Computed values

[r²SCAN] Ca3Pd7P2 (Cmmm, #65): width of the hyperbolic frequency range = 0.00 eV, mean ε2 over 800–2500 nm (interband only, no Drude term) = 30